Simulation summary

Task: estimate the HSE06 result for the C-P pair (C<sub>i</sub>–P<sub>C</sub>) in 4H-SiC (C k-site, spin moment 0 μB at q = +3, 1 μB at q = +2, not the ground-state structure at q = +3 but a metastable one) (remark: it has rearranged away from the named sites; the pair isn't bound at some charges; one vibration describes it poorly; such values missed their lab check).
Answer: Huang–Rhys factor for lattice relaxation after the charge-state change +2 → +3, evaluated in charge state +3 15, effective phonon energy ħΩ in charge state +3, along the +3/+2 configuration coordinate 41 meV, Huang–Rhys factor for lattice relaxation after the charge-state change +3 → +2, evaluated in charge state +2 12 and effective phonon energy ħΩ in charge state +2, along the +3/+2 configuration coordinate 63 meV

Task: estimate the r²SCAN result for interstitial Ta in hexagonal GaN (total magnetization (μB): 1 for q = +2, 0 for q = +1, metastable minimum for q = +1) (remark: the same atoms are lower as another defect; one charge would lose its carrier to a band; one vibration describes it poorly; such values missed their lab check).
Answer: Huang–Rhys factor for lattice relaxation after the charge-state change +1 → +2, evaluated in charge state +2 23, effective phonon energy ħΩ in charge state +2, along the +2/+1 configuration coordinate 19 meV, effective phonon energy ħΩ in charge state +1, along the +2/+1 configuration coordinate 20 meV and spectral width of the emission at T = 0 K (h⁺ capture, initial q = +1) 0.31 eV

Q: What does DD-r²SCAN give for O-site P in beta-Ga<sub>2</sub>O<sub>3</sub> (3-fold Ga-coordinated O site, mean distance 1.91 Å, total magnetic moment 0 μB for q = +1 and 1 μB for q = 0, metastable configuration for q = +1) (remark: a lower electronic state was found; one charge is never the lowest (negative U); one vibration describes it poorly; such values missed their lab check)?
A: The Huang–Rhys factor for lattice relaxation after the charge-state change 0 → +1, evaluated in charge state +1 is 40, the effective phonon energy ħΩ in charge state +1, along the +1/0 configuration coordinate is 58 meV and the effective phonon energy ħΩ in charge state 0, along the +1/0 configuration coordinate is 44 meV.

Task: estimate the HSE06 result for interstitial Al in wurtzite AlN in P63mc (net spin 0 μB at charge +3 and 1 μB at charge +2, in a metastable form at charge +2) (remark: one charge is never the lowest (negative U); one vibration describes it poorly; such values missed their lab check).
Answer: Huang–Rhys factor for lattice relaxation after the charge-state change +2 → +3, evaluated in charge state +3 45, effective phonon energy ħΩ in charge state +3, along the +3/+2 configuration coordinate 36 meV, effective phonon energy ħΩ in charge state +2, along the +3/+2 configuration coordinate 30 meV and spectral width of the emission at T = 0 K (h⁺ capture, initial q = +2) 0.47 eV